Q: What does harmonic transition-state theory on optB88-vdW//rev-vdW-DF2 give for the reaction CO2* → CO* + O* on Ni/Si-terminated NiSi(111) (remark: the same calculation in rev-vdW-DF2 missed its lab check on barriers)?
A: The decadic logarithm of the forward rate coefficient in s⁻¹ at 200 °C is 8.1, the decadic logarithm of the forward rate coefficient in s⁻¹ at 300 °C is 9.1, the decadic logarithm of the forward rate coefficient in s⁻¹ at 400 °C is 9.8, the log10 of the reverse reaction rate per site in s⁻¹ at unit coverages and 300 °C is 2.7 and the log10 of the probability of reaction per surface impingement from the gas at 300 °C is 0.0.

Q: What does harmonic transition-state theory on RPBE//rev-vdW-DF2 give for the reaction AlH(Me-amd)* → AlH* + Me-amd* on Al-terminated θ-CuAl2(001) (Me-amd: N,N'-dimethylacetamidinate)?
A: The decadic logarithm of the forward rate coefficient in s⁻¹ at 200 °C is 11.4, the decadic logarithm of the forward rate coefficient in s⁻¹ at 300 °C is 12.0, the decadic logarithm of the forward rate coefficient in s⁻¹ at 400 °C is 12.3 and the log10 of the reverse reaction rate per site in s⁻¹ at unit coverages and 300 °C is 6.9.